According to r2SCAN+rVV10, LiRuAs (P4/nmm) has a formation energy of -0.56 eV/atom.